Simulation summary

- a-Sb$_{40}$Se$_{38}$S$_{22}$ (at.%): r²SCAN+rVV10 (remark: a learned potential made the glass; this method failed its lab check; its conductivities tend to be low) vibrational thermal conductivity at 100 K in the Allen–Feldman model 0.158 W m⁻¹ K⁻¹, vibrational thermal conductivity at 150 K in the Allen–Feldman model 0.171 W m⁻¹ K⁻¹, vibrational thermal conductivity at 200 K in the Allen–Feldman model 0.177 W m⁻¹ K⁻¹, vibrational thermal conductivity at 250 K in the Allen–Feldman model 0.179 W m⁻¹ K⁻¹, vibrational thermal conductivity at 400 K in the Allen–Feldman model 0.183 W m⁻¹ K⁻¹, vibrational thermal conductivity at 500 K in the Allen–Feldman model 0.184 W m⁻¹ K⁻¹
- a-SiO$_{2}$–Y$_{2}$O$_{3}$ (90.1 mol% SiO$_{2}$, 9.9 mol% Y$_{2}$O$_{3}$): r²SCAN+rVV10 (remark: a learned potential made the glass; this method failed its lab check; its conductivities tend to be low) vibrational thermal conductivity at 100 K in the Allen–Feldman model 0.414 W m⁻¹ K⁻¹, vibrational thermal conductivity at 150 K in the Allen–Feldman model 0.564 W m⁻¹ K⁻¹, vibrational thermal conductivity at 200 K in the Allen–Feldman model 0.669 W m⁻¹ K⁻¹, vibrational thermal conductivity at 250 K in the Allen–Feldman model 0.745 W m⁻¹ K⁻¹, vibrational thermal conductivity at 400 K in the Allen–Feldman model 0.882 W m⁻¹ K⁻¹, vibrational thermal conductivity at 500 K in the Allen–Feldman model 0.933 W m⁻¹ K⁻¹
- a-ZnO–In$_{2}$O$_{3}$–SnO$_{2}$–WO$_{3}$ (47.7 mol% ZnO, 16.3 mol% In$_{2}$O$_{3}$, 27.9 mol% SnO$_{2}$, 8.1 mol% WO$_{3}$): r²SCAN+rVV10 (remark: a learned potential made the glass; this method failed its lab check; its conductivities tend to be low) vibrational thermal conductivity at 600 K in the Allen–Feldman model 0.806 W m⁻¹ K⁻¹
- a-TiO$_{2}$–BaO–ZrO$_{2}$ (85 mol% TiO$_{2}$, 10 mol% BaO, 5 mol% ZrO$_{2}$): r²SCAN+rVV10 (remark: a learned potential made the glass; this method failed its lab check; its conductivities tend to be low) vibrational thermal conductivity at 600 K in the Allen–Feldman model 1.25 W m⁻¹ K⁻¹
- a-C$_{56}$H$_{44}$ (ρ = 2.308 g/cm³): r²SCAN+rVV10 (remark: a learned potential made the glass; the glass is under strong stress; this method failed its lab check; its conductivities tend to be low) vibrational thermal conductivity at 600 K in the Allen–Feldman model 2.06 W m⁻¹ K⁻¹
- amorphous Al62Y31La7 oxide: r²SCAN+rVV10 (remark: a learned potential made the glass; this method failed its lab check; its conductivities tend to be low) vibrational thermal conductivity at 600 K in the Allen–Feldman model 1.17 W m⁻¹ K⁻¹
- a-Si (ρ = 2.285 g/cm³): r²SCAN+rVV10 (remark: a learned potential made the glass; this method failed its lab check; its conductivities tend to be low) vibrational thermal conductivity at 100 K in the Allen–Feldman model 0.504 W m⁻¹ K⁻¹, vibrational thermal conductivity at 150 K in the Allen–Feldman model 0.662 W m⁻¹ K⁻¹, vibrational thermal conductivity at 200 K in the Allen–Feldman model 0.750 W m⁻¹ K⁻¹, vibrational thermal conductivity at 250 K in the Allen–Feldman model 0.801 W m⁻¹ K⁻¹, vibrational thermal conductivity at 400 K in the Allen–Feldman model 0.867 W m⁻¹ K⁻¹, vibrational thermal conductivity at 500 K in the Allen–Feldman model 0.884 W m⁻¹ K⁻¹
- a-Se$_{60}$Si$_{40}$: r²SCAN+rVV10 (remark: a learned potential made the glass; this method failed its lab check; its conductivities tend to be low) vibrational thermal conductivity at 100 K in the Allen–Feldman model 0.138 W m⁻¹ K⁻¹, vibrational thermal conductivity at 150 K in the Allen–Feldman model 0.155 W m⁻¹ K⁻¹, vibrational thermal conductivity at 200 K in the Allen–Feldman model 0.166 W m⁻¹ K⁻¹, vibrational thermal conductivity at 250 K in the Allen–Feldman model 0.173 W m⁻¹ K⁻¹, vibrational thermal conductivity at 400 K in the Allen–Feldman model 0.183 W m⁻¹ K⁻¹, vibrational thermal conductivity at 500 K in the Allen–Feldman model 0.185 W m⁻¹ K⁻¹
- a-H$_{26}$N$_{31}$Si$_{43}$ (ρ = 2.495 g/cm³): r²SCAN+rVV10 (remark: a learned potential made the glass; this method failed its lab check; its conductivities tend to be low) vibrational thermal conductivity at 600 K in the Allen–Feldman model 1.06 W m⁻¹ K⁻¹
- amorphous Hf51Zr29Lu12Ti8 oxide: r²SCAN+rVV10 (remark: a learned potential made the glass; this method failed its lab check; its conductivities tend to be low) vibrational thermal conductivity at 100 K in the Allen–Feldman model 0.410 W m⁻¹ K⁻¹, vibrational thermal conductivity at 150 K in the Allen–Feldman model 0.577 W m⁻¹ K⁻¹, vibrational thermal conductivity at 200 K in the Allen–Feldman model 0.705 W m⁻¹ K⁻¹, vibrational thermal conductivity at 250 K in the Allen–Feldman model 0.797 W m⁻¹ K⁻¹, vibrational thermal conductivity at 400 K in the Allen–Feldman model 0.946 W m⁻¹ K⁻¹, vibrational thermal conductivity at 500 K in the Allen–Feldman model 0.992 W m⁻¹ K⁻¹
- a-Ta$_{2}$O$_{5}$–Al$_{2}$O$_{3}$–Bi$_{2}$O$_{3}$ (59 mol% Ta$_{2}$O$_{5}$, 28 mol% Al$_{2}$O$_{3}$, 13 mol% Bi$_{2}$O$_{3}$): r²SCAN+rVV10 (remark: a learned potential made the glass; this method failed its lab check; its conductivities tend to be low) vibrational thermal conductivity at 100 K in the Allen–Feldman model 0.320 W m⁻¹ K⁻¹, vibrational thermal conductivity at 150 K in the Allen–Feldman model 0.436 W m⁻¹ K⁻¹, vibrational thermal conductivity at 200 K in the Allen–Feldman model 0.522 W m⁻¹ K⁻¹, vibrational thermal conductivity at 250 K in the Allen–Feldman model 0.586 W m⁻¹ K⁻¹, vibrational thermal conductivity at 400 K in the Allen–Feldman model 0.699 W m⁻¹ K⁻¹, vibrational thermal conductivity at 500 K in the Allen–Feldman model 0.737 W m⁻¹ K⁻¹
- amorphous 62.5Si$_{3}$N$_{4}$·37.5AlN: r²SCAN+rVV10 (remark: a learned potential made the glass; this method failed its lab check; its conductivities tend to be low) vibrational thermal conductivity at 100 K in the Allen–Feldman model 0.521 W m⁻¹ K⁻¹, vibrational thermal conductivity at 150 K in the Allen–Feldman model 0.868 W m⁻¹ K⁻¹, vibrational thermal conductivity at 200 K in the Allen–Feldman model 1.14 W m⁻¹ K⁻¹, vibrational thermal conductivity at 250 K in the Allen–Feldman model 1.34 W m⁻¹ K⁻¹, vibrational thermal conductivity at 400 K in the Allen–Feldman model 1.70 W m⁻¹ K⁻¹, vibrational thermal conductivity at 500 K in the Allen–Feldman model 1.82 W m⁻¹ K⁻¹
- a-Si$_{0.5}$H$_{0.5}$ (ρ = 2.073 g/cm³): r²SCAN+rVV10 (remark: a learned potential made the glass; this method failed its lab check; its conductivities tend to be low) vibrational thermal conductivity at 600 K in the Allen–Feldman model 0.670 W m⁻¹ K⁻¹
- a-Ga$_{6}$Ge$_{25}$Sb$_{14}$Se$_{55}$ (at.%): r²SCAN+rVV10 (remark: a learned potential made the glass; this method failed its lab check; its conductivities tend to be low) vibrational thermal conductivity at 100 K in the Allen–Feldman model 0.158 W m⁻¹ K⁻¹, vibrational thermal conductivity at 150 K in the Allen–Feldman model 0.169 W m⁻¹ K⁻¹, vibrational thermal conductivity at 200 K in the Allen–Feldman model 0.173 W m⁻¹ K⁻¹, vibrational thermal conductivity at 250 K in the Allen–Feldman model 0.175 W m⁻¹ K⁻¹, vibrational thermal conductivity at 400 K in the Allen–Feldman model 0.178 W m⁻¹ K⁻¹, vibrational thermal conductivity at 500 K in the Allen–Feldman model 0.179 W m⁻¹ K⁻¹
- a-TiO$_{2}$-ZrO$_{2}$-SiO$_{2}$ (molar ratio 50:36:14): r²SCAN+rVV10 (remark: a learned potential made the glass; this method failed its lab check; its conductivities tend to be low) vibrational thermal conductivity at 100 K in the Allen–Feldman model 0.473 W m⁻¹ K⁻¹, vibrational thermal conductivity at 150 K in the Allen–Feldman model 0.686 W m⁻¹ K⁻¹, vibrational thermal conductivity at 200 K in the Allen–Feldman model 0.842 W m⁻¹ K⁻¹, vibrational thermal conductivity at 250 K in the Allen–Feldman model 0.955 W m⁻¹ K⁻¹, vibrational thermal conductivity at 400 K in the Allen–Feldman model 1.14 W m⁻¹ K⁻¹, vibrational thermal conductivity at 500 K in the Allen–Feldman model 1.20 W m⁻¹ K⁻¹
- a-HfO$_{2}$–Y$_{2}$O$_{3}$–Al$_{2}$O$_{3}$ (71 mol% HfO$_{2}$, 23.2 mol% Y$_{2}$O$_{3}$, 5.8 mol% Al$_{2}$O$_{3}$): r²SCAN+rVV10 (remark: a learned potential made the glass; this method failed its lab check; its conductivities tend to be low) vibrational thermal conductivity at 100 K in the Allen–Feldman model 0.420 W m⁻¹ K⁻¹, vibrational thermal conductivity at 150 K in the Allen–Feldman model 0.581 W m⁻¹ K⁻¹, vibrational thermal conductivity at 200 K in the Allen–Feldman model 0.699 W m⁻¹ K⁻¹, vibrational thermal conductivity at 250 K in the Allen–Feldman model 0.784 W m⁻¹ K⁻¹, vibrational thermal conductivity at 400 K in the Allen–Feldman model 0.916 W m⁻¹ K⁻¹, vibrational thermal conductivity at 500 K in the Allen–Feldman model 0.957 W m⁻¹ K⁻¹
- a-Ge$_{15}$Te$_{29}$Se$_{16}$S$_{40}$ (at.%): r²SCAN+rVV10 (remark: a learned potential made the glass; this method failed its lab check; its conductivities tend to be low) vibrational thermal conductivity at 100 K in the Allen–Feldman model 0.125 W m⁻¹ K⁻¹, vibrational thermal conductivity at 150 K in the Allen–Feldman model 0.132 W m⁻¹ K⁻¹, vibrational thermal conductivity at 200 K in the Allen–Feldman model 0.136 W m⁻¹ K⁻¹, vibrational thermal conductivity at 250 K in the Allen–Feldman model 0.138 W m⁻¹ K⁻¹, vibrational thermal conductivity at 400 K in the Allen–Feldman model 0.140 W m⁻¹ K⁻¹, vibrational thermal conductivity at 500 K in the Allen–Feldman model 0.140 W m⁻¹ K⁻¹
- amorphous As24Sb7Se69: r²SCAN+rVV10 (remark: a learned potential made the glass; this method failed its lab check; its conductivities tend to be low) vibrational thermal conductivity at 100 K in the Allen–Feldman model 0.129 W m⁻¹ K⁻¹, vibrational thermal conductivity at 150 K in the Allen–Feldman model 0.136 W m⁻¹ K⁻¹, vibrational thermal conductivity at 200 K in the Allen–Feldman model 0.139 W m⁻¹ K⁻¹, vibrational thermal conductivity at 250 K in the Allen–Feldman model 0.140 W m⁻¹ K⁻¹, vibrational thermal conductivity at 400 K in the Allen–Feldman model 0.142 W m⁻¹ K⁻¹, vibrational thermal conductivity at 500 K in the Allen–Feldman model 0.143 W m⁻¹ K⁻¹
- a-ZrO$_{2}$–TiO$_{2}$–Ta$_{2}$O$_{5}$–Lu$_{2}$O$_{3}$ (52.3 mol% ZrO$_{2}$, 31.4 mol% TiO$_{2}$, 12.2 mol% Ta$_{2}$O$_{5}$, 4.1 mol% Lu$_{2}$O$_{3}$): r²SCAN+rVV10 (remark: a learned potential made the glass; this method failed its lab check; its conductivities tend to be low) vibrational thermal conductivity at 100 K in the Allen–Feldman model 0.443 W m⁻¹ K⁻¹, vibrational thermal conductivity at 150 K in the Allen–Feldman model 0.635 W m⁻¹ K⁻¹, vibrational thermal conductivity at 200 K in the Allen–Feldman model 0.778 W m⁻¹ K⁻¹, vibrational thermal conductivity at 250 K in the Allen–Feldman model 0.880 W m⁻¹ K⁻¹, vibrational thermal conductivity at 400 K in the Allen–Feldman model 1.05 W m⁻¹ K⁻¹, vibrational thermal conductivity at 500 K in the Allen–Feldman model 1.10 W m⁻¹ K⁻¹
- a-HfO$_{2}$–Ta$_{2}$O$_{5}$ (72.6 mol% HfO$_{2}$, 27.4 mol% Ta$_{2}$O$_{5}$): r²SCAN+rVV10 (remark: a learned potential made the glass; this method failed its lab check; its conductivities tend to be low) vibrational thermal conductivity at 100 K in the Allen–Feldman model 0.364 W m⁻¹ K⁻¹, vibrational thermal conductivity at 150 K in the Allen–Feldman model 0.495 W m⁻¹ K⁻¹, vibrational thermal conductivity at 200 K in the Allen–Feldman model 0.595 W m⁻¹ K⁻¹, vibrational thermal conductivity at 250 K in the Allen–Feldman model 0.672 W m⁻¹ K⁻¹, vibrational thermal conductivity at 400 K in the Allen–Feldman model 0.803 W m⁻¹ K⁻¹, vibrational thermal conductivity at 500 K in the Allen–Feldman model 0.845 W m⁻¹ K⁻¹
- a-PbO–Bi$_{2}$O$_{3}$–BaO (58.8 mol% PbO, 17.6 mol% Bi$_{2}$O$_{3}$, 23.5 mol% BaO): r²SCAN+rVV10 (remark: a learned potential made the glass; this method failed its lab check; its conductivities tend to be low) vibrational thermal conductivity at 600 K in the Allen–Feldman model 0.361 W m⁻¹ K⁻¹
- a-ZnO-In$_{2}$O$_{3}$ (molar ratio 82.4:17.6): r²SCAN+rVV10 (remark: a learned potential made the glass; this method failed its lab check; its conductivities tend to be low) vibrational thermal conductivity at 600 K in the Allen–Feldman model 0.859 W m⁻¹ K⁻¹
- amorphous Hf57La43 oxide: r²SCAN+rVV10 (remark: a learned potential made the glass; this method failed its lab check; its conductivities tend to be low) vibrational thermal conductivity at 100 K in the Allen–Feldman model 0.422 W m⁻¹ K⁻¹, vibrational thermal conductivity at 150 K in the Allen–Feldman model 0.562 W m⁻¹ K⁻¹, vibrational thermal conductivity at 200 K in the Allen–Feldman model 0.662 W m⁻¹ K⁻¹, vibrational thermal conductivity at 250 K in the Allen–Feldman model 0.730 W m⁻¹ K⁻¹, vibrational thermal conductivity at 400 K in the Allen–Feldman model 0.835 W m⁻¹ K⁻¹, vibrational thermal conductivity at 500 K in the Allen–Feldman model 0.865 W m⁻¹ K⁻¹
- a-As$_{26}$Sb$_{31}$Te$_{11}$Se$_{32}$ (at.%): r²SCAN+rVV10 (remark: a learned potential made the glass; this method failed its lab check; its conductivities tend to be low) vibrational thermal conductivity at 600 K in the Allen–Feldman model 0.156 W m⁻¹ K⁻¹
- a-Ag$_{20}$Sb$_{23}$Se$_{7}$S$_{50}$ (at.%): r²SCAN+rVV10 (remark: a learned potential made the glass; this method failed its lab check; its conductivities tend to be low) vibrational thermal conductivity at 100 K in the Allen–Feldman model 0.182 W m⁻¹ K⁻¹, vibrational thermal conductivity at 150 K in the Allen–Feldman model 0.200 W m⁻¹ K⁻¹, vibrational thermal conductivity at 200 K in the Allen–Feldman model 0.208 W m⁻¹ K⁻¹, vibrational thermal conductivity at 250 K in the Allen–Feldman model 0.213 W m⁻¹ K⁻¹, vibrational thermal conductivity at 400 K in the Allen–Feldman model 0.218 W m⁻¹ K⁻¹, vibrational thermal conductivity at 500 K in the Allen–Feldman model 0.220 W m⁻¹ K⁻¹
- amorphous Hf92Al8 oxynitride with 27% N: r²SCAN+rVV10 (remark: a learned potential made the glass; this method failed its lab check; its conductivities tend to be low) vibrational thermal conductivity at 100 K in the Allen–Feldman model 0.399 W m⁻¹ K⁻¹, vibrational thermal conductivity at 150 K in the Allen–Feldman model 0.546 W m⁻¹ K⁻¹, vibrational thermal conductivity at 200 K in the Allen–Feldman model 0.662 W m⁻¹ K⁻¹, vibrational thermal conductivity at 250 K in the Allen–Feldman model 0.749 W m⁻¹ K⁻¹, vibrational thermal conductivity at 400 K in the Allen–Feldman model 0.894 W m⁻¹ K⁻¹, vibrational thermal conductivity at 500 K in the Allen–Feldman model 0.940 W m⁻¹ K⁻¹
- a-SnO$_{2}$–ZrO$_{2}$–ZnO (80 mol% SnO$_{2}$, 14 mol% ZrO$_{2}$, 6 mol% ZnO): r²SCAN+rVV10 (remark: a learned potential made the glass; this method failed its lab check; its conductivities tend to be low) vibrational thermal conductivity at 100 K in the Allen–Feldman model 0.438 W m⁻¹ K⁻¹, vibrational thermal conductivity at 150 K in the Allen–Feldman model 0.596 W m⁻¹ K⁻¹, vibrational thermal conductivity at 200 K in the Allen–Feldman model 0.708 W m⁻¹ K⁻¹, vibrational thermal conductivity at 250 K in the Allen–Feldman model 0.787 W m⁻¹ K⁻¹, vibrational thermal conductivity at 400 K in the Allen–Feldman model 0.912 W m⁻¹ K⁻¹, vibrational thermal conductivity at 500 K in the Allen–Feldman model 0.950 W m⁻¹ K⁻¹
- a-Y$_{2}$O$_{3}$–Lu$_{2}$O$_{3}$–HfO$_{2}$ (44.2 mol% Y$_{2}$O$_{3}$, 22.5 mol% Lu$_{2}$O$_{3}$, 33.3 mol% HfO$_{2}$): r²SCAN+rVV10 (remark: a learned potential made the glass; this method failed its lab check; its conductivities tend to be low) vibrational thermal conductivity at 600 K in the Allen–Feldman model 0.902 W m⁻¹ K⁻¹
- a-Sn$_{15}$Ge$_{50}$S$_{35}$ (at.%): r²SCAN+rVV10 (remark: a learned potential made the glass; this method failed its lab check; its conductivities tend to be low) vibrational thermal conductivity at 100 K in the Allen–Feldman model 0.224 W m⁻¹ K⁻¹, vibrational thermal conductivity at 150 K in the Allen–Feldman model 0.249 W m⁻¹ K⁻¹, vibrational thermal conductivity at 200 K in the Allen–Feldman model 0.261 W m⁻¹ K⁻¹, vibrational thermal conductivity at 250 K in the Allen–Feldman model 0.266 W m⁻¹ K⁻¹, vibrational thermal conductivity at 400 K in the Allen–Feldman model 0.273 W m⁻¹ K⁻¹, vibrational thermal conductivity at 500 K in the Allen–Feldman model 0.275 W m⁻¹ K⁻¹
- a-Zr$_{0.53}$Ba$_{0.47}$O$_{0.93}$N$_{0.4}$: r²SCAN+rVV10 (remark: a learned potential made the glass; this method failed its lab check; its conductivities tend to be low) vibrational thermal conductivity at 600 K in the Allen–Feldman model 0.663 W m⁻¹ K⁻¹
- amorphous Ge39Te33Se28: r²SCAN+rVV10 (remark: a learned potential made the glass; this method failed its lab check; its conductivities tend to be low) vibrational thermal conductivity at 100 K in the Allen–Feldman model 0.133 W m⁻¹ K⁻¹, vibrational thermal conductivity at 150 K in the Allen–Feldman model 0.139 W m⁻¹ K⁻¹, vibrational thermal conductivity at 200 K in the Allen–Feldman model 0.142 W m⁻¹ K⁻¹, vibrational thermal conductivity at 250 K in the Allen–Feldman model 0.143 W m⁻¹ K⁻¹, vibrational thermal conductivity at 400 K in the Allen–Feldman model 0.145 W m⁻¹ K⁻¹, vibrational thermal conductivity at 500 K in the Allen–Feldman model 0.145 W m⁻¹ K⁻¹
- amorphous Sb37Ge27Te36: r²SCAN+rVV10 (remark: a learned potential made the glass; this method failed its lab check; its conductivities tend to be low) vibrational thermal conductivity at 600 K in the Allen–Feldman model 0.160 W m⁻¹ K⁻¹